{"compound": "GeHfO4", "space_group": "Cmmm", "system": "-1.6% uniaxial strain along [001]", "method": "SevenNet-l3i5 (machine-learned potential)", "lowest q = 0 optical phonon frequency ν_opt (minus sign if imaginary) [1/cm]": 138.8}
{"compound": "fluorite-type nickel disilicide", "system": "uniaxially strained by -4.5% along [001], zero transverse strain", "method": "PBE", "lowest q = 0 optical phonon frequency ν_opt (minus sign if imaginary) [1/cm]": 318.9}
{"compound": "Ba2Hf7Se16", "space_group": "R-3", "method": "SevenNet-l3i5+D3(BJ) (machine-learned potential)", "lowest q = 0 optical phonon frequency ν_opt (minus sign if imaginary) [1/cm]": 41.80}
{"compound": "ZrSe2 (zirconium(IV) selenide)", "system": "isolated sheet, uniaxial strain εxx = -2.4%, x ∥ shortest lattice vector", "method": "GFN1-xTB (tight binding)", "lowest q = 0 optical phonon frequency ν_opt (minus sign if imaginary) [1/cm]": 112.7}
{"compound": "NiAl2", "space_group": "P-3m1", "method": "EAM (force field)", "remark": "doubtful: it relaxed to a cell whose proportions differ from the given one's by over 8%", "lowest q = 0 optical phonon frequency ν_opt (minus sign if imaginary) [1/cm]": 109.6}
{"compound": "TaSe2", "system": "sheet, +1.5% uniaxial strain along a shortest lattice vector", "method": "PBE", "lowest q = 0 optical phonon frequency ν_opt (minus sign if imaginary) [1/cm]": 129.2}
{"compound": "Li2MoO4", "space_group": "Fd-3m", "method": "PET-OMAD-S (machine-learned potential)", "lowest q = 0 optical phonon frequency ν_opt (minus sign if imaginary) [1/cm]": 178.3}
{"compound": "vacancy-ordered double perovskite cesium tin(IV) bromide", "method": "PBE+D3(BJ)", "lowest q = 0 optical phonon frequency ν_opt (minus sign if imaginary) [1/cm]": 31.86}
{"compound": "Sr2TiNbO6", "space_group": "P4/mmm", "system": "under biaxial strain of +3% in the (001) plane", "method": "MACE-MPA-0 (machine-learned potential)", "lowest q = 0 optical phonon frequency ν_opt (minus sign if imaginary) [1/cm]": -46.75}
{"compound": "Ta3WNbC5", "space_group": "Imm2", "method": "PET-MAD-S 1.6 (machine-learned potential)", "lowest q = 0 optical phonon frequency ν_opt (minus sign if imaginary) [1/cm]": -63.38}
{"compound": "Al2AsP", "space_group": "P3m1", "system": "under biaxial strain of -1.5% in the (10-10) plane", "method": "PBE+D3", "lowest q = 0 optical phonon frequency ν_opt (minus sign if imaginary) [1/cm]": 81.98}
{"compound": "MnAu2", "space_group": "I4/mmm", "system": "in the unit cell of BeAu2", "method": "PBE", "lowest q = 0 optical phonon frequency ν_opt (minus sign if imaginary) [1/cm]": 113.7}